Calculated properties

| compound | symmetry | theory | mean Bader basin volume V_Bader of Sc [Å3] | mean Bader basin volume V_Bader of Ni [Å3] | mean Bader basin volume V_Bader of In [Å3] | mean Bader basin volume V_Bader of Si [Å3] |
|---|---|---|---|---|---|---|
| Sc4Ni2InSi4 | C2/m | r²SCAN | 11.2 | 14.8 | 24.9 | 20.5 |